First-principles data

- amorphous oxide with a metal composition of In:Ga:Zn = 2:1:1, Ga atom (bonded to 6 O; 3.88 Å from the defect) at an O vacancy (charge +2; the missing O was bonded to 2 Ga and 1 Zn; nearest metals Zn at 2.0 Å, Ga at 2.2 Å, Ga at 2.3 Å, Ga at 2.5 Å and Ga at 3.3 Å): r2SCAN (remark: not checked against measurements; a learned potential made the glass; without the cell's charged background, about 0.2 eV higher per unit of positive charge; with the core hole its sign may differ) initial-state ΔBE(Ga 1s) vs. the Ga mean in the defect-free film 0.18 eV, initial-state Ga 1s core-level binding energy shift relative to the same atom in the defect-free structure 0.11 eV
- rutile titania, Ti vacancy (V_{Ti}), charge -4, atom: O with 2 Ti at 1.80 to 1.81 Å, 2.1 Å from the defect: HSE06 ΔSCF on r²SCAN geometries (remark: such values missed their lab check) O 1s core-level shift (CLS) referenced to the ideal bulk crystal -0.54 eV
- bixbyite dysprosium(III) oxide, Cl in an interstitial position (Cl_{i}): r2SCAN (remark: the spin is unsure; a lower state may be missing) N_unpaired (q = +1) 0.0
- bare Ru(0001), surface Ru atom (bonded to 9 Ru, and to N of the adsorbate; 0.1 Å above the adsorbate-free surface's top heavy atom) beside intact adsorbed NF3, coverage 0.99 per nm²: r²SCAN ΔSCF on r²SCAN+rVV10 geometries (remark: its lab check passed, but had no case like this; at best metastable, as a reacted form is lower) binding energy of the Ru 3d5/2 photoemission line (zero at the Fermi level, calibrated using one measured line) 279.81 eV, Ru 3d5/2 chemical shift referenced to the substrate's own Ru 3d5/2 line -0.18 eV, initial-state part of BE(Ru 3d5/2) − BE(substrate Ru 3d5/2) -0.22 eV, Ru 3d5/2 XPS shift due to final-state effects, measured from the substrate's own peak 0.04 eV
- tetragonal (P42/nmc) ZrO2 with Y on 6.25% of the cation sites and compensating vacancies on 1.56% of the O sites, clamped to the polar phase's (111) plane at +2% biaxial strain, in its own lowest orientation, one quasi-random Zr30Y2O63 cell: LDA (remark: not checked against measurements; the tetragonal cell is distorted, and is tetragonal only on average) min(apc, bpc, cpc) 5.078 Å, middle pseudocubic lattice parameter 5.094 Å, largest of the three pseudocubic cell lengths 5.170 Å
- a-Si3N4 slab terminated by NH2 (4.3 nm⁻²) and NH (4.3 nm⁻²), W(CO)6 adsorbed, 1.16 nm² periodic slab model: transition-state theory on r²SCAN+rVV10 (remark: not checked against measurements; one patch of a glass that a learned potential made; the slab has a lower form) Ea(molecular desorption, 250 °C) in the Arrhenius rate law 0.47 eV, log10 of the pre-exponential factor for molecular desorption in s⁻¹ at 250 °C 16.9, base-10 logarithm of the rate constant for desorption of the intact molecule in s⁻¹ at 150 °C 11.3, base-10 logarithm of the rate constant for desorption of the intact molecule in s⁻¹ at 250 °C 12.4, base-10 logarithm of the rate constant for desorption of the intact molecule in s⁻¹ at 350 °C 13.1
- conversion of the ring species cyclo[C(CHCH2)CHCH(O)CHCHCH]* to cyclo[C(CCH2)CHCH(O)CHCHCH]* with release of H* onto Mo(111): harmonic transition-state theory on rev-vdW-DF2 (remark: this method missed its lab check on barriers) log10 of the forward rate coefficient in s⁻¹ at 200 °C 6.2, log10 of the forward rate coefficient in s⁻¹ at 300 °C 7.4, log10 of the forward rate coefficient in s⁻¹ at 400 °C 8.3, log10 of the reverse rate constant in s⁻¹ at 300 °C, per site at unit coverages 7.3
- O vacancy with 2 neighboring O replaced by 2 N, near the a-SiO2/a-InGaZnO4 interface, 1.3 Å from interface 1 on the amorphous InGaZnO4 side: HSE06 (remark: one site in one model; the glass itself may hold the carrier; includes a wider rearrangement of the stack; an unsure charge correction; this method missed its lab check) (+2/0) charge transition level above the VBM of amorphous InGaZnO4 1.91 eV
- palladium monosilicide (space group Pnma, orthorhombic), Pd vacancy (V_{Pd}): PBEsol + defect scattering theory (remark: not checked against measurements) Tr(Δρ0)/(3c) (c → 0) 17.9 μΩ cm per at.%
- tetragonal (P42/nmc) ZrO2 with Nb on 12.5% of the cation sites and compensating vacancies on 3.12% of the cation sites, stress-free, one quasi-random Zr27Nb4O64 cell: HSE06 (remark: not checked against measurements; the tetragonal cell is distorted, and is tetragonal only on average) min(apc, bpc, cpc) 5.056 Å, middle pseudocubic lattice parameter 5.072 Å, largest of the three pseudocubic cell lengths 5.236 Å
- gas-phase reaction Mo(NEt2)6 → Mo(NHEt)(NEt2)5 + C2H4: transition-state theory on ωB97M-V//PBE0-D3(BJ) (remark: not checked against measurements; the program warned about an electronic state; a species has a lower, rearranged form) decadic logarithm of k∞ in s⁻¹ at a temperature of 200 °C -16.3, decadic logarithm of k∞ in s⁻¹ at a temperature of 300 °C -11.0, decadic logarithm of k∞ in s⁻¹ at a temperature of 400 °C -7.3
- gaseous GaHCl, name: chlorohydridogallium: ωB97M-V//ωB97X-D3(BJ) Ga 4p component of the MO emptied upon vertical ionization 32 %, Ga 4s component of the MO emptied upon vertical ionization 29 %, H 1s component of the MO emptied upon vertical ionization 16 %, Cl 3p component of the MO emptied upon vertical ionization 15 %, share of the vertical-ionization hole orbital not accounted for by the isolated atoms' occupied shells 7 %, r_rms of the orbital vacated on vertical ionisation 1.8 Å